- Bi2HfO4Te (space group P4/mmm): DFT (r2SCAN) magnetic moment 0.00 μB per atom